Computed values

Within BLYP, Cl6 Cs3 In1 (space group R-3) is found to have an arithmetic mean of the Voigt and Reuss shear moduli of 3.61 GPa, a polycrystalline Young's modulus (Hill) of 9.72 GPa, an elastic tensor component C11 of 18.39 GPa, an elastic tensor component C12 of 9.04 GPa, an elastic tensor component C13 of 6.32 GPa and an elastic tensor component C33 of 15.62 GPa.
Within MACE-MPA-0 (machine-learned potential), Rb2Li2SrP2 (space group R-3m) is found to have an arithmetic mean of the Voigt and Reuss shear moduli of 8.04 GPa, a polycrystalline Young's modulus (Hill) of 21.40 GPa, an elastic tensor component C11 of 51.39 GPa, an elastic tensor component C12 of 14.01 GPa, an elastic tensor component C13 of 12.08 GPa and an elastic tensor component C33 of 24.36 GPa.
Ca1 O2 Sn2 Sr5 (space group I4/mmm) was studied in LDA, where its arithmetic mean of the Voigt and Reuss shear moduli equals 43.57 GPa, its polycrystalline Young's modulus (Hill) equals 103.8 GPa, its highest phonon frequency at q = 0 for the cell used in the calculation equals 351.0 cm-1, its enthalpy of mixing ΔH_mix from the Pm-3m end members Ca3SnO and Sr3SnO equals 11.28 meV atom⁻¹, its Poisson's ratio (Hill) equals 0.192 and its longitudinal sound speed in the polycrystalline material equals 4.759 km s⁻¹.
Ge1 Pb2 S2 Se1 (space group I4/mmm) was studied in PBEsol, where its arithmetic mean of the Voigt and Reuss shear moduli equals 28.62 GPa, its polycrystalline Young's modulus (Hill) equals 73.80 GPa, its elastic tensor component C11 equals 103.2 GPa, its elastic tensor component C12 equals 58.45 GPa and its elastic tensor component C13 equals 16.53 GPa.
Mo2Co3Cu (space group R-3m) was studied in SevenNet-l3i5 (machine-learned potential), where its arithmetic mean of the Voigt and Reuss shear moduli equals 103.7 GPa, its polycrystalline Young's modulus (Hill) equals 272.3 GPa, its elastic tensor component C11 equals 424.6 GPa, its elastic tensor component C12 equals 175.9 GPa, its elastic tensor component C13 equals 169.9 GPa and its elastic tensor component C33 equals 321.2 GPa.
Cu2 Zn3 (space group P-3m1) was studied in PET-OMAD-S (machine-learned potential), where its arithmetic mean of the Voigt and Reuss shear moduli equals 32.68 GPa, its polycrystalline Young's modulus (Hill) equals 88.51 GPa, its elastic tensor component C11 equals 146.3 GPa, its elastic tensor component C12 equals 91.75 GPa, its elastic tensor component C13 equals 56.30 GPa and its elastic tensor component C33 equals 209.7 GPa.
As1 P1 Sc2 (space group R-3m) was studied in PET-OMAD-S (machine-learned potential), where its arithmetic mean of the Voigt and Reuss shear moduli equals 54.75 GPa, its polycrystalline Young's modulus (Hill) equals 136.5 GPa, its elastic tensor component C11 equals 158.4 GPa, its elastic tensor component C12 equals 45.96 GPa, its elastic tensor component C13 equals 64.07 GPa and its elastic tensor component C33 equals 141.9 GPa.
Cd2 Mg1 Te5 Zn2 (space group P1) was studied in PBEsol, where its arithmetic mean of the Voigt and Reuss shear moduli equals 16.63 GPa, its polycrystalline Young's modulus (Hill) equals 44.22 GPa, its highest phonon frequency at q = 0 for the cell used in the calculation equals 247.2 cm-1, its enthalpy of mixing ΔH_mix from the I-4 end members MgZn4Te5 and MgCd4Te5 equals 2.183 meV atom⁻¹, its Poisson's ratio (Hill) equals 0.330 and its longitudinal sound speed in the polycrystalline material equals 3.485 km s⁻¹.
Within PBEsol, HgZn3SeTe3 (space group Amm2) is found to have an arithmetic mean of the Voigt and Reuss shear moduli of 20.12 GPa, a polycrystalline Young's modulus (Hill) of 53.16 GPa, a Poisson's ratio (Hill) of 0.321, a longitudinal sound speed in the polycrystalline material of 3.466 km s⁻¹, a transverse sound velocity vt of the polycrystalline aggregate of 1.780 km s⁻¹ and an elastic Debye temperature θD of 195.3 K.
Hf3Ti3In2 (space group C222) was studied in PBEsol, where its arithmetic mean of the Voigt and Reuss shear moduli equals 61.72 GPa, its polycrystalline Young's modulus (Hill) equals 156.8 GPa, its highest phonon frequency at q = 0 for the cell used in the calculation equals 240.4 cm-1, its enthalpy of mixing ΔH_mix from the I4/mmm end members Ti3In and Hf3In equals 23.16 meV atom⁻¹, its Poisson's ratio (Hill) equals 0.270 and its longitudinal sound speed in the polycrystalline material equals 4.482 km s⁻¹.
Within PET-MAD-S 1.6 (machine-learned potential), As2 Cd1 Li2 Zn1 (space group R3m) is found to have an arithmetic mean of the Voigt and Reuss shear moduli of 38.05 GPa, a polycrystalline Young's modulus (Hill) of 92.51 GPa, an elastic tensor component C11 of 106.3 GPa, an elastic tensor component C12 of 27.99 GPa, an elastic tensor component C13 of 26.07 GPa and an elastic tensor component C33 of 115.2 GPa.
Al1 F4 Ga3 S4 (space group P3m1) was studied in PET-MAD-S 1.6+D3(BJ) (machine-learned potential), where its arithmetic mean of the Voigt and Reuss shear moduli equals 21.58 GPa, its polycrystalline Young's modulus (Hill) equals 54.43 GPa, its elastic tensor component C11 equals 100.7 GPa, its elastic tensor component C12 equals 36.13 GPa, its elastic tensor component C13 equals 17.89 GPa and its elastic tensor component C33 equals 39.94 GPa.